When Hf2FeCd (P4/mmm) (on the lattice of Hf2FeIn) is calculated with DFT (PBEsol), the calculated band gap is 0.0 eV. We ran HSE12+SOC on Bi2Li2Th (P-3m1) (at 2 GPa) (remark: doubtful: the gap is so narrow that the bands may be crossed or inverted) and found that its calculated band gap is 0.1 eV. We ran GLLB-SC on RbKOsO2F4 (Cm) (at 8 GPa) and found that its calculated band gap is 2.7 eV. We ran r2SCAN meta-GGA on Pb3S4Zn (P-43m) (on the lattice of Pb3ZnSe4) and found that its calculated band gap is 0.5 eV. We ran HSE06@PBE on S3SeSn2 (P3m1) (+3% biaxial strain in the (0001) plane) and found that its calculated band gap is 1.5 eV. When BaO3Zn2 (Immm) is calculated with DD-RSH-CAM, the calculated band gap is 4.3 eV. When Zr2TiWSi4 (Pm) (+1.5% biaxial strain in the (001) plane) is calculated with SCAN, the calculated band gap is 0.0 eV. We ran r2SCAN meta-GGA on Ni13Pd3 (P-6m2) (at 10 GPa) and found that its calculated band gap is 0.0 eV. We ran HSE06 hybrid DFT on zinc-blende SV and found that its calculated band gap is 0.0 eV. When IrCoPbO6 (P-31c) is calculated with HSE06 hybrid DFT, the calculated band gap is 0.0 eV. When NbSe2Te2Ti (P3m1) (on the lattice of HfNbSe2Te2) is calculated with DFT-LDA, the calculated band gap is 0.0 eV. When AlC2Hf5 (P-6m2) is calculated with MN12-SX, the calculated band gap is 0.0 eV.